Simulation summary

[r2SCAN ΔSCF] amorphous oxide of Ga and Zn in the atomic ratio 1:1, Zn atom (neighbours O at 1.95, 2.09, 2.14 and 2.46 Å; H at 1.67 Å; nearest metal Zn at 2.88 Å; 1.67 Å from the defect) at an O vacancy holding one H (charge +1; as H on metal; the missing O was bonded to 1 Ga and 2 Zn; nearest metals Zn at 1.7 Å, Zn at 2.0 Å, Ga at 2.9 Å, Ga at 3.0 Å and Ga at 3.4 Å) (remark: not checked against measurements; a learned potential made the glass; without the cell's charged background, about 0.2 eV higher per unit of positive charge): Zn 2p XPS binding energy shift vs. the mean over Zn atoms in the defect-free film = 0.56 eV
[LAK ΔSCF on r2SCAN geometries] amorphous oxide of Ga and Zn in the atomic ratio 1:5, Zn atom (neighbours O at 1.98, 2.05 and 2.16 Å; H at 1.67 Å; nearest metal Zn at 2.85 Å; 1.67 Å from the defect) at interstitial H (charge -1; as H on metal; nearest metals Zn at 1.7 Å, Zn at 1.7 Å, Zn at 2.2 Å, Zn at 2.8 Å and Zn at 3.4 Å) (remark: not checked against measurements; a learned potential made the glass; usually not the lowest form at this charge; without the cell's charged background, about 0.2 eV higher per unit of positive charge): Zn 2p XPS binding energy shift vs. the mean over Zn atoms in the defect-free film = 0.19 eV